Q: What does N12-SX give for Mg3BN3 (space group P4/mmm)?
A: The calculated smallest direct gap is 1.655 eV.

Task: estimate the DFT-r2SCAN result for K2Te (space group Cmcm).
Answer: calculated smallest direct gap 1.674 eV

Task: estimate the r2SCAN+rVV10 result for trigonal HfSn₂S₂Se₄ (space group P3m1).
Answer: calculated smallest direct gap 1.307 eV

Task: estimate the DFT-HSE06 result for orthorhombic ordered Sn₀.₅Si₀.₅O₂ (space group Cmmm) ((010) in-plane biaxial strain of +1%).
Answer: calculated smallest direct gap 3.837 eV

Task: estimate the GW (G₀W₀@r2SCAN) result for rhombohedral ordered Mg₀.₂Cd₀.₄Zn₀.₄Te (space group R3m).
Answer: calculated smallest direct gap 1.913 eV

Q: What does DFT-HSE06 give for SrO2 (space group Cmcm) (+1% biaxial strain in the (001) plane)?
A: The calculated smallest direct gap is 4.721 eV.

Task: estimate the DFT-r2SCAN result for tetragonal BaAlGaTe₄ (space group P-42m).
Answer: calculated smallest direct gap 1.393 eV

Q: What does DD-r2SCANH give for monoclinic Sn₂PtS₃Se₃ (space group Cm) (under biaxial strain of +2% in the (001) plane, other dimensions fixed)?
A: The calculated smallest direct gap is 1.884 eV.